- CsNaPdSi2 in P-6m2: SevenNet-0 (machine-learned potential) lowest optical-branch frequency at the BZ center (negative for an imaginary mode) -75.73 cm-1
- Ba2CaSb2 in P-3m1: PET-OMat-S (machine-learned potential) lowest optical-branch frequency at the BZ center (negative for an imaginary mode) 53.42 cm-1
- ordered Mg0.5Cd0.5SiAs2 in I-4: HSE06 lowest optical-branch frequency at the BZ center (negative for an imaginary mode) 65.64 cm-1
- LiF5 in I41/amd: PET-MAD-S 1.6 (machine-learned potential) lowest optical-branch frequency at the BZ center (negative for an imaginary mode) -347.3 cm-1
- Sr2LiAl7 in P-4m2: MACE-MPA-0 (machine-learned potential) lowest optical-branch frequency at the BZ center (negative for an imaginary mode) 72.78 cm-1
- Zr6CuTe2 in P-62m: PET-MAD-S 1.6 (machine-learned potential) lowest optical-branch frequency at the BZ center (negative for an imaginary mode) 99.26 cm-1
- CaSn2Bi2 in R-3m: PBEsol lowest optical-branch frequency at the BZ center (negative for an imaginary mode) 48.97 cm-1
- Sr2IrPt in R3m: PET-OMat-S (machine-learned potential) lowest optical-branch frequency at the BZ center (negative for an imaginary mode) 77.91 cm-1
- NiAgAl4 in P4/mmm: SevenNet-l3i5 (machine-learned potential) lowest optical-branch frequency at the BZ center (negative for an imaginary mode) 110.7 cm-1
- C16Cl8N2 in P-1: r2SCAN+D3(BJ) lowest optical-branch frequency at the BZ center (negative for an imaginary mode) 32.04 cm-1
- Pb2Cu2CoO2S2 in I4/mmm: MACE-MPA-0 (machine-learned potential) (remark: doubtful: it relaxed to a cell whose proportions differ from the given one's by over 8%) lowest optical-branch frequency at the BZ center (negative for an imaginary mode) -45.22 cm-1
- C6H5IN2 in P-1: r2SCAN+D4 lowest optical-branch frequency at the BZ center (negative for an imaginary mode) 29.99 cm-1, average electronic part of the relative permittivity 3.422, orientationally averaged refractive index in the long-wavelength limit 1.850